Computed values

We ran AM05 on S substituting for N (next to 5 Nb and 1 Ta) in TaNb2N3 in Pmn21 (16.7% S) and found that its average DOS within approximately ±0.4 eV of the Fermi level is 0.202 states/eV per atom.
We ran DFT-PBE on a neutral arsenic vacancy defect in cubic In4AsN3 in P-43m, No. 215 (32-atom supercell, elemental reference states) and found that its formation enthalpy is 0.6 eV.
When cubic Ni2AgSn in Fm-3m, No. 225 is calculated with BLYP, the average DOS within approximately ±0.2 eV of the Fermi level is 0.536 states/eV per atom and the Fermi velocity averaged over the Fermi surface is 6.469 10⁵ m/s.
When rhombohedral manganese(II) selenide (MnSe) in R-3m, No. 166 is calculated with DFT-PBEsol, the calculated largest Eg near the Fermi energy is 1.002 eV and the calculated E_LUMO − E_HOMO is 1.002 eV. When MnSe (NaCl type, Fm-3m) is measured, the band gap is 2.5 eV.
We ran PBE+D3(BJ) on monoclinic BiSb3SeTe5 in Cm, No. 8 and found that its a-axis length is 7.381 Å, its b-axis lattice constant is 4.261 Å and its cell length c is 19.89 Å.
When Pb substituting for Al in Mn2AlB2 MAB phase in Cmmm (20% Pb) is calculated with DFT-PBEsol, the average DOS within approximately ±0.4 eV of the Fermi level is 0.630 states/eV per atom, the spin polarization around the Fermi energy is 10.36 %, the total spin magnetic moment of the cell is 4.027 Bohr magnetons and the maximum local spin moment is 0.410 Bohr magnetons.
When the (111) surface plane of cubic NbIr3 in Pm-3m, No. 221 (9.1 Å thick layer) is calculated with RPBE (remark: doubtful: it includes the strain energy of another functional's geometry), the surface energy is 2.3 J/m2.
We ran DFT-PBE on a neutral oxygen vacancy defect (site 1 of 3) in θ-aluminium oxide in C2/m, No. 12 (oxygen-rich, 30 atoms/cell) and found that its formation enthalpy is 6.5 eV.
We ran HSE03 on neutral antisite gallium on the indium sublattice in hexagonal InGaS2 in P63mc, No. 186 (biaxial ε∥ = +1.5% on (0001), 32 atoms/cell) and found that its calculated largest Eg near the Fermi energy is 1.438 eV and its calculated E_LUMO − E_HOMO is 1.438 eV.
When the (110) surface plane of monoclinic AlBAs2 in C2/m, No. 12 (7.0 Å thick layer) is calculated with DFT (LDA), the electron work function is 5.0 eV.
When the (0001) surface plane of α-gallia in R-3c, No. 167 (6.7 Å thick layer) is calculated with DFT-PBEsol, the average nearest-neighbour interatomic distance is 1.864 Å, the distance between the top and bottom atomic planes of the slab is 4.498 Å and the smallest interatomic separation is 1.780 Å.
When rhombohedral CoPtSi4 in R-3m, No. 166 is calculated with MACE-MPA-0 (machine-learned potential), the VRH shear modulus G is 42.99 GPa, the Young's modulus E in the Hill approximation is 118.6 GPa, the C11 is 215.8 GPa, the C12 is 121.8 GPa, the C13 is 141.6 GPa and the C33 is 246.7 GPa.
When monoclinic Sc3In2N5 in C2/m, No. 12 is calculated with SCAN (remark: doubtful: it includes the strain energy of another functional's geometry), the heat of formation is -1.3 eV atom⁻¹.
We ran MACE-MPA-0 (machine-learned potential) on In substituting for Sn in SnGe2Se2Te in P3m1 (1 in 4) and found that its energy of substitution is 0.0 eV.
When a sheet of rhombohedral SbI3 in R-3 (2 layers) is calculated with DFT-HSE06, the ionisation energy is 6.5 eV.
When the (100) surface plane of orthorhombic Ga2AlAsSb2 in Imm2, No. 44 (8.5 Å thick layer) is calculated with DFT-PBE, the ionisation energy is 4.6 eV.